Computed values

1. YPt2InBi (space group P4/nmm): DFT-PBEsol DOS near E$_F$ (about ±0.2 eV) 0.567 states/eV per atom